{"compound": "amorphous gallium zinc oxide with an atomic Ga:Zn ratio of 2:1", "system": "Ga atom (bonded to 4 O; 3.27 Å from the defect) at an O vacancy (charge +2; the missing O was bonded to 3 Ga; nearest metals Ga at 1.7 Å, Ga at 1.9 Å, Ga at 2.5 Å, Ga at 3.3 Å and Zn at 3.3 Å)", "method": "HSE06 on r2SCAN geometries", "remark": "such values missed their lab check; a learned potential made the glass; includes a lasting rearrangement of the glass", "⁷¹Ga C_Q [MHz]": 21.4}